1. MgCd2ZnS4 (space group Pmmm), at 6 GPa: DFT-PBE a-axis length 3.704 angstrom, unit-cell parameter b 5.235 angstrom, cell length c 7.398 angstrom, density ρ 5.126 g/cm3, nearest-neighbor distance averaged over all atoms 2.602 angstrom, shortest S nearest-neighbour distance 2.584 angstrom
2. monoclinic calcium platinum chromium oxide (Ca3PtCrO6) (space group C2/c, #15): PBE+U a-axis length 9.237 angstrom, unit-cell parameter b 9.335 angstrom, cell length c 6.558 angstrom, β angle of the conventional unit cell 90.80 °